{"compound": "In3Sb3SeS5Te3", "system": "sheet", "method": "PBEsol", "mean distance to the nearest neighbour [Å]": 2.742, "height between the outermost atoms [Å]": 6.464, "lattice constant a [Å]": 6.852, "mean distance from Se to its 3 nearest neighbours [Å]": 2.890, "mean distance from S to its 3 nearest neighbours [Å]": 2.680}
{"compound": "Cd5S3Se2", "space_group": "R3m", "system": "(11-20) face, 6.4 Å thick layer", "method": "PBE", "mean distance to the nearest neighbour [Å]": 2.549, "distance between the film's outermost nuclei [Å]": 4.784, "shortest distance between two atoms [Å]": 2.487}
{"compound": "SrPd2Ge2", "space_group": "I4/mmm", "system": "(100) face, 6.6 Å thick layer", "method": "r2SCAN", "mean distance to the nearest neighbour [Å]": 2.624, "distance between the film's outermost nuclei [Å]": 4.512, "shortest distance between two atoms [Å]": 2.422}
{"compound": "TaWGeSi3", "space_group": "Amm2", "system": "(010) face, 9.2 Å thick layer", "method": "PBEsol", "mean distance to the nearest neighbour [Å]": 2.581, "distance between the film's outermost nuclei [Å]": 7.286, "shortest distance between two atoms [Å]": 2.493}